DFT results

formula, space group, system, method, result, lab value
nitrogen trifluoride, R3m, -, rev-vdW-DF2, D_calc 1.81 g/cm³; decomposition energy (negative if stable) -470 meV atom⁻¹, -
cadmium diarsenide, Aea2, -, r²SCAN+rVV10, D_calc 5.37 g/cm³; decomposition energy (negative if stable) 23 meV atom⁻¹; E_coh 2.59 eV atom⁻¹, "CdAs2 (tetragonal, I4122): density 5.88 g/cm³"
LaPaO4, R-3m, -, DFT (r2SCAN), D_calc 8.48 g/cm³; decomposition energy (negative if stable) -139 meV atom⁻¹; E_coh 7.60 eV atom⁻¹, -
α-MoO3, Pnma, -, r²SCAN+U, D_calc 4.61 g/cm³; decomposition energy (negative if stable) 29 meV atom⁻¹, density 4.696 g/cm³ (299 K)
Cs3Ag, Cmcm, -, DFT (r2SCAN), D_calc 2.47 g/cm³; decomposition energy (negative if stable) 32 meV atom⁻¹; E_coh 1.20 eV atom⁻¹; density of states at the Fermi level 0.60 per eV per atom, -
CsPbO2, C2, -, DFT (r2SCAN), D_calc 4.63 g/cm³; decomposition energy (negative if stable) 202 meV atom⁻¹; E_coh 3.42 eV atom⁻¹, -
ScRh2In, P4/mmm, -, DFT (r2SCAN), D_calc 9.31 g/cm³; decomposition energy (negative if stable) 13 meV atom⁻¹; E_coh 5.24 eV atom⁻¹; density of states at the Fermi level 0.11 per eV per atom, -
CrB-type ScSi, Cmcm, -, DFT (r2SCAN), D_calc 3.35 g/cm³; decomposition energy (negative if stable) -78 meV atom⁻¹; E_coh 5.22 eV atom⁻¹; density of states at the Fermi level 0.49 per eV per atom, density 3.36 g/cm³ (CrB type)
delafossite CuCoO2, R-3m, no spin, r²SCAN+U, D_calc 6.51 g/cm³, -
MgCu3H, Pm-3m, -, DFT (r2SCAN), D_calc 6.54 g/cm³; decomposition energy (negative if stable) 200 meV atom⁻¹; density of states at the Fermi level 0.22 per eV per atom, -
monoclinic vanadium sesquioxide, -, -, r²SCAN+U, D_calc 4.91 g/cm³; decomposition energy (negative if stable) -47 meV atom⁻¹, "V2O3 (corundum, R-3c): density 4.87 g/cm³ (given as specific gravity)"
Mg3GeBr3, Pm-3m, -, DFT-PBEsol, D_calc 3.80 g/cm³; decomposition energy (negative if stable) 279 meV atom⁻¹; density of states at the Fermi level 0.73 per eV per atom, -
Sn2Sb2Se5, P-3m1, -, r²SCAN+rVV10, D_calc 5.98 g/cm³; decomposition energy (negative if stable) 30 meV atom⁻¹; E_coh 3.24 eV atom⁻¹, -
MgAs2, I4_122, -, DFT (r2SCAN), D_calc 3.99 g/cm³; decomposition energy (negative if stable) 45 meV atom⁻¹; E_coh 2.90 eV atom⁻¹, -
NdHf3S6, I4_1/amd, -, DFT (r2SCAN), D_calc 6.46 g/cm³; decomposition energy (negative if stable) 89 meV atom⁻¹; density of states at the Fermi level 0.32 per eV per atom, -
Zr3B2C2, R-3m, -, DFT-PBEsol, D_calc 6.52 g/cm³; decomposition energy (negative if stable) 28 meV atom⁻¹; density of states at the Fermi level 0.12 per eV per atom, -